Simulation summary

HISS gives BaAu$_3$In$_3$ (No. 59) a density of states within about 0.4 eV of the Fermi level of 0.320 states/eV per atom. hybrid DFT (HSE06) gives iodine on the tellurium site in PdTe$_2$ (No. 164) (x_I = 16.7%) a density of states within about 0.4 eV of the Fermi level of 0.435 states/eV per atom. SOGGA gives a neutral vacancy on the vanadium sublattice (9-fold site) in V$_3$Te$_2$ (No. 139) (supercell of 25 atoms) a density of states within about 0.4 eV of the Fermi level of 0.802 states/eV per atom. rSCAN predicts that Cd substituting for Ag in SrPd4Ag (F-43m) (25% Cd) has a density of states within about 0.4 eV of the Fermi level of 0.589 states/eV per atom. DFT (r2SCAN) gives gallium on the iron site in Fe$_2$Al$_3$Si (No. 227) (site fraction 1/8) (remark: doubtful: the average over energy may be far from the value at the Fermi level itself, and can even change the other way) a density of states within about 0.4 eV of the Fermi level of 0.493 states/eV per atom. DFT (r2SCAN) gives Mg$_2$Pd$_3$Sb (No. 12) a density of states within about 0.4 eV of the Fermi level of 0.325 states/eV per atom. r2SCAN+SOC gives Sr$_2$Pd$_6$BSi (No. 166) a density of states within about 0.4 eV of the Fermi level of 0.386 states/eV per atom. hybrid DFT (HSE06) gives Rh$_6$Al$_2$B (No. 225) a density of states within about 0.4 eV of the Fermi level of 0.456 states/eV per atom. DFT (r2SCAN) predicts that scandium on the tantalum site (next to 12 Co, 3 Ta and 1 W) in Ta$_2$WMoCo$_8$ (No. 156) (site fraction 1/6) has a density of states within about 0.4 eV of the Fermi level of 1.106 states/eV per atom, a spin polarisation near the Fermi level of -30.36 %, a net spin moment of the cell of 39.41 μB and a largest spin moment on one atom of 1.825 μB. optB88-vdW predicts that Ti$_2$WNi (No. 123) has a density of states within about 0.4 eV of the Fermi level of 0.946 states/eV per atom. DFT (LDA) gives selenium on the nitrogen site in Zr$_6$NO (No. 148) (site fraction 1/4) a density of states within about 0.4 eV of the Fermi level of 0.705 states/eV per atom. hybrid DFT (HSE06) predicts that Se substituting for P in Sc6P2Te3S (P-1) (1 in 6) has a density of states within about 0.4 eV of the Fermi level of 0.344 states/eV per atom. AM05 gives Pt$_3$AgZn$_2$ (No. 123) a density of states within about 0.4 eV of the Fermi level of 0.305 states/eV per atom. HSEsol gives gallium on the germanium site in A15 Cr$_3$Ge (x_Ga = 12.5%) a density of states within about 0.4 eV of the Fermi level of 0.512 states/eV per atom. DFT-PBEsol predicts that neutral antisite palladium on the lanthanum sublattice in LaPdIn (No. 157) (supercell of 27 atoms) has a density of states within about 0.4 eV of the Fermi level of 0.654 states/eV per atom. HSE06+D3(BJ) predicts that titanium on the hafnium site in ScHfTe$_4$ (No. 10) (site fraction 1/4) has a density of states within about 0.4 eV of the Fermi level of 0.284 states/eV per atom.